Calculated properties

Crystal  Symmetry  Theory  Remark  Bulk over shear modulus  Longitudinal sound speed [km/s]  Transverse sound speed [km/s]  Mean sound speed [km/s]  Debye temperature [K]  Minimum lattice thermal conductivity [W/(m K)]
SrCaNi4Sn2  #187  r2SCAN  metallic, and in good metals electrons carry most of the heat  2.12  4.31  2.32  2.59  281  0.66